Simulation summary

Formula  Space group  Functional  Remark  Calculated band gap Eg [eV]
ScCrF6  Fm-3m  DFT-HSE06  -  5.54
TbDyS2Cl2  Pmm2  DFT-HSE06  4f levels left out  3.77